According to GW (G0W0 from r2SCAN), hexagonal silicon carbide in P-6m2 (-1% uniaxial strain along [0001]) has a calculated E_gap of 2.58 eV. As measured, unstrained SiC (2H, P63mc) has a band gap of 3.33 eV (indirect).

At the PBEsol level, rhombohedral S4 Sn3 Sr1 in R-3m (remark: doubtful: the gap is so narrow that the bands may be crossed or inverted) shows a calculated E_gap of 0.09 eV.

At the LDA level, monoclinic Ge2 S3 Se1 in Pm (remark: doubtful: the gap is so narrow that the bands may be crossed or inverted) shows a calculated E_gap of 0.07 eV.

According to r2SCAN, rhombohedral Mg3 S7 Zn4 in R3m has a calculated E_gap of 2.86 eV.

At the PBEsol level, CaSO2 in Aea2 shows a calculated E_gap of 1.75 eV.

According to MS2, trigonal In2 N3 Sc1 in P-3m1 (-1% biaxial strain in the (0001) plane) has a calculated E_gap of 1.34 eV.

At the r2SCAN+rVV10 level, monoclinic Pb2 S3 in C2/m shows a calculated E_gap of 0.00 eV.

At the HSE06 level, tetragonal Cl5 Fr2 O1 W1 in I4mm (+2% biaxial strain in the (001) plane) shows a calculated E_gap of 0.00 eV.